Simulation summary

Within r2SCAN, W3Ru (Fm-3m) is found to have a D(E) averaged from about 0.2 eV below to about 0.2 eV above E_F of 1.007 states/eV per atom and an average v_F of 4.253 10⁵ m/s.
Within r2SCAN+D3(BJ), Sn3Ge4C (P3m1) (at 3 GPa) is found to have a D(E) averaged from about 0.2 eV below to about 0.2 eV above E_F of 0.133 states/eV per atom.
palladium monogermanide (P2_13) (on the lattice of NiGe) was studied in LDA (remark: doubtful: the average over energy may be far from the value at the Fermi level itself, and can even change the other way), where its D(E) averaged from about 0.2 eV below to about 0.2 eV above E_F equals 0.249 states/eV per atom.
Within BEEF-vdW, LaRuCoAs2 (I-4m2) is found to have a D(E) averaged from about 0.2 eV below to about 0.2 eV above E_F of 0.580 states/eV per atom.
Within r2SCAN, SiSn (P3m1) (+1.2% biaxial strain in the (10-10) plane) is found to have a D(E) averaged from about 0.2 eV below to about 0.2 eV above E_F of 0.143 states/eV per atom, a free-carrier plasma energy averaged over all directions of 1.567 eV, an orientation-averaged ρλ product of 110.6 10⁻¹⁶ Ω m², a strain energy E_s of 2.658 meV/atom and a half-trace of the in-plane stress tensor (compression negative) of 1.312 GPa.
Ti2GaN (R3m) was studied in WC, where its D(E) averaged from about 0.2 eV below to about 0.2 eV above E_F equals 0.470 states/eV per atom and its average v_F equals 3.301 10⁵ m/s.
Within SCAN, Pt3Al (Fm-3m) (on the lattice of Cu3Al) is found to have a D(E) averaged from about 0.2 eV below to about 0.2 eV above E_F of 0.502 states/eV per atom and an average v_F of 4.413 10⁵ m/s.
Within LDA+U, GdGaAl3 (I4mm) is found to have a D(E) averaged from about 0.2 eV below to about 0.2 eV above E_F of 0.433 states/eV per atom, a DOS spin polarization near E_F of 4.80 % and a largest local magnetic moment (spin contribution) of 6.940 μ_B.
Sc4AsTe3 (Cmmm) was studied in r2SCAN, where its D(E) averaged from about 0.2 eV below to about 0.2 eV above E_F equals 0.560 states/eV per atom, its G_H equals 41.23 GPa, its E_VRH equals 103.5 GPa, its Poisson's ratio (Voigt–Reuss–Hill average) equals 0.256, its aggregate compressional wave velocity V_P equals 4.812 km/s and its transverse elastic wave velocity in the polycrystal equals 2.757 km/s.
Within PBEsol, CaGa3Al4 (P4/mmm) is found to have a D(E) averaged from about 0.2 eV below to about 0.2 eV above E_F of 0.309 states/eV per atom, a G_H of 25.53 GPa, an E_VRH of 67.55 GPa, an elastic stiffness constant C11 of 88.31 GPa, an elastic stiffness constant C12 of 36.10 GPa and an elastic stiffness constant C13 of 59.12 GPa.
Within rMS-RPBEl, Pt5GaP (P4/mmm) (-3% uniaxial strain along [110]) is found to have a D(E) averaged from about 0.2 eV below to about 0.2 eV above E_F of 0.192 states/eV per atom, a strain energy E_s of 16.00 meV/atom and a uniaxial normal stress (compression negative) of -11.81 GPa.
Within HSE06, MgPd5 (Cmmm) (at 3 GPa) is found to have a D(E) averaged from about 0.2 eV below to about 0.2 eV above E_F of 0.585 states/eV per atom.
Ru2CuAl (P4mm) (on the lattice of Ag2CuAl) was studied in LDA, where its D(E) averaged from about 0.2 eV below to about 0.2 eV above E_F equals 0.477 states/eV per atom and its average v_F equals 2.158 10⁵ m/s.
Within HSE06, Sr2PdAuN (P4/mmm) (on the lattice of Sr2PdCuN) is found to have a D(E) averaged from about 0.2 eV below to about 0.2 eV above E_F of 0.185 states/eV per atom.
Within HSE06, FeNi3Al4 (P4/mmm) (-2.4% biaxial strain in the (100) plane) is found to have a D(E) averaged from about 0.2 eV below to about 0.2 eV above E_F of 0.224 states/eV per atom, a strain energy E_s of 10.91 meV/atom and a half-trace of the in-plane stress tensor (compression negative) of -6.911 GPa.
CaZn2GaSi (I-4m2) (on the lattice of CaZn2AlSi) was studied in r2SCAN, where its D(E) averaged from about 0.2 eV below to about 0.2 eV above E_F equals 0.179 states/eV per atom, its free-carrier plasma energy averaged over all directions equals 5.560 eV, its basal-plane Drude plasma energy ħω_p equals 6.671 eV, its ω_p ∥ c equals 1.927 eV, its orientation-averaged ρλ product equals 18.65 10⁻¹⁶ Ω m² and its bulk resistivity × MFP, basal plane equals 13.10 10⁻¹⁶ Ω m².
CaScPt2Al (I-4m2) was studied in r2SCAN+SOC, where its D(E) averaged from about 0.2 eV below to about 0.2 eV above E_F equals 0.481 states/eV per atom.
Mo4W5 (P-3m1) was studied in r2SCAN, where its D(E) averaged from about 0.2 eV below to about 0.2 eV above E_F equals 0.481 states/eV per atom.
Within PBEsol, MgZrIrRh (F-43m) is found to have a D(E) averaged from about 0.2 eV below to about 0.2 eV above E_F of 0.247 states/eV per atom, an average v_F of 4.244 10⁵ m/s, a G_H of 68.79 GPa, an E_VRH of 183.0 GPa, an elastic stiffness constant C11 of 239.6 GPa and an elastic stiffness constant C12 of 149.3 GPa.
B2 VRu (Pm-3m) was studied in HSE06, where its D(E) averaged from about 0.2 eV below to about 0.2 eV above E_F equals 1.192 states/eV per atom and its average v_F equals 3.981 10⁵ m/s.
Zr2PdSi2 (Immm) was studied in PBEsol, where its D(E) averaged from about 0.2 eV below to about 0.2 eV above E_F equals 0.626 states/eV per atom, its G_H equals 98.75 GPa, its E_VRH equals 246.9 GPa, its free-carrier plasma energy averaged over all directions equals 4.065 eV, its orientation-averaged ρλ product equals 13.34 10⁻¹⁶ Ω m² and its Poisson's ratio (Voigt–Reuss–Hill average) equals 0.250.
Within r2SCAN, TiPt2Al (Fm-3m) is found to have a D(E) averaged from about 0.2 eV below to about 0.2 eV above E_F of 0.742 states/eV per atom and an average v_F of 4.328 10⁵ m/s.
HfPd2Zn (P6_3/mmc) was studied in LDA, where its D(E) averaged from about 0.2 eV below to about 0.2 eV above E_F equals 0.504 states/eV per atom.
B2 iron monosilicide (+1% biaxial strain in the (001) plane) was studied in r2SCAN, where its D(E) averaged from about 0.2 eV below to about 0.2 eV above E_F equals 0.269 states/eV per atom, its strain energy E_s equals 3.576 meV/atom and its half-trace of the in-plane stress tensor (compression negative) equals 5.505 GPa.
Within HSE06, Sc2NS (R-3m) is found to have a D(E) averaged from about 0.2 eV below to about 0.2 eV above E_F of 0.277 states/eV per atom and an average v_F of 6.338 10⁵ m/s.
Within BLYP, Mo2Ru (Cmme) (on the lattice of Mo2Ag) is found to have a D(E) averaged from about 0.2 eV below to about 0.2 eV above E_F of 1.299 states/eV per atom.
Within WC, Nb2Co (I4/mcm) (+3% biaxial strain in the (110) plane) is found to have a D(E) averaged from about 0.2 eV below to about 0.2 eV above E_F of 0.920 states/eV per atom.
Within LDA, Ba2ZnSi (R3m) (on the lattice of Ba2AuSi) is found to have a D(E) averaged from about 0.2 eV below to about 0.2 eV above E_F of 0.727 states/eV per atom and an average v_F of 2.724 10⁵ m/s.
Within r2SCAN+SOC, Sb4S5Te (C2/m) is found to have a D(E) averaged from about 0.2 eV below to about 0.2 eV above E_F of 0.037 states/eV per atom.
Pd2InSn (P4/mmm) was studied in N12, where its D(E) averaged from about 0.2 eV below to about 0.2 eV above E_F equals 0.321 states/eV per atom, its free-carrier plasma energy averaged over all directions equals 6.550 eV, its basal-plane Drude plasma energy ħω_p equals 6.770 eV, its ω_p ∥ c equals 6.086 eV, its orientation-averaged ρλ product equals 11.24 10⁻¹⁶ Ω m² and its bulk resistivity × MFP, basal plane equals 10.62 10⁻¹⁶ Ω m².
VCrC (P3m1) (on the lattice of HfCrC) was studied in r2SCAN, where its D(E) averaged from about 0.2 eV below to about 0.2 eV above E_F equals 0.691 states/eV per atom and its average v_F equals 2.713 10⁵ m/s.
Y3AuZn2 (P4/mmm) was studied in HISS, where its D(E) averaged from about 0.2 eV below to about 0.2 eV above E_F equals 0.546 states/eV per atom.